Crystal & Symmetry & System & Functional & Remark & Result \\
\hline
cubic Ba$_3$Pd$_4$Zn$_4$ & No. 217 & - & optB88-vdW & - & D(E) averaged from about 0.4 eV below to about 0.4 eV above E$_F$ 0.570 states/eV per atom \\
tetragonal Mo$_3$Ge$_2$Si$_4$ & No. 139 & Bi$_{\mathrm{Ge}}$ center, 10% Bi doping & AM05 & - & D(E) averaged from about 0.4 eV below to about 0.4 eV above E$_F$ 0.184 states/eV per atom \\
(010) orthorhombic MgCdZn$_3$Te$_5$ surface & No. 44 & film thickness 8.8 Å & r²SCAN & - & VBM depth below vacuum 5.59 eV \\
SrPdZn & Pnma & - & GGA-PBEsol & - & E$_{form}$ -0.53 eV per atom \\
tetragonal La$_3$GaO & No. 123 & neutral Ga$_{\mathrm{i}}$ center, 25-atom supercell & GGA-PBEsol & - & D(E) averaged from about 0.4 eV below to about 0.4 eV above E$_F$ 0.789 states/eV per atom \\
(010) monoclinic Mg$_5$CdS$_6$ surface & No. 12 & film thickness 16.6 Å & r²SCAN+rVV10+SOC & - & VBM depth below vacuum 5.15 eV \\
tetragonal Ti$_2$WNi & No. 123 & - & MACE-MPA-0 (machine-learned potential) & without LO-TO splitting & ω$_{max}$(Γ) 275 cm-1 \\
WMo4S4Se6 & - & sheet & TASK & - & calculated widest band gap in the vicinity of the Fermi level 1.705 eV; calculated HOMO-LUMO gap 1.705 eV \\